DFT results

According to r2SCAN, interstitial nitrogen (N_{i}) in orthorhombic Mo2C (molybdenum carbide) (space group No. 60) (most stable site, N takes a site of C and pushes that atom out, N next to 6 Mo and 1 C, host C displaced off the lattice sites) has a smallest ħω of the three localized N modes in a rigid host lattice of 59 meV, an intermediate ħω of the three localized N modes in a rigid host lattice of 62 meV and a vibrational quantum hν of N in a rigid host (stiffest of three modes) of 64 meV.